First-principles data

Crystal & System & Method & Remark & Result \\
\hline
pristine (-111) facet of m-HfO$_2$ & one impact of a neutral 25 eV N atom, θ = 0° from the surface normal, impact parameter b = 0.80 Å (O, depth 1.2 Å) and 1.59 Å (Hf, depth 1.2 Å), T$_{slab}$ = 0 K, depth = 0 at the topmost host atom, negative above & r2SCAN molecular dynamics & the total energy wasn't well conserved; one trajectory, not a mean & kinetic energy of the slab (at 18.6 fs) 1.98 eV; kinetic energy of the slab (at 23.1 fs) 8.22 eV; kinetic energy of the slab (at 64.1 fs) 6.29 eV; kinetic energy of the slab (at 130.4 fs) 11.60 eV; kinetic energy of the slab (at 230.6 fs) 11.24 eV; kinetic energy of the slab (at 373.3 fs) 8.51 eV \\
α-quartz SiO$_2$ (10-10) slab, vicinal silanol coverage 7.6 nm⁻² & etch step (*O)2Si(OH)2 + H2O(g) + H2O(g) → (*O)Si(OH)3 + *OH + H2O(g) (H2O breaking the Si-O back bond, with a second H2O as the proton's relay; once the site has reacted with 1 H2O), 1.31 nm² supercell & r2SCAN+rVV10 & - & zero-point correction to the activation barrier (from the adsorbed state) -0.04 eV; zero-point correction to the transition-state energy (relative to the separated reactants) 0.19 eV; zero-point correction to the co-adsorption energy of both molecules before reaction 0.23 eV; zero-point correction to the reaction energy (from the separated reactants to the separated products) 0.07 eV \\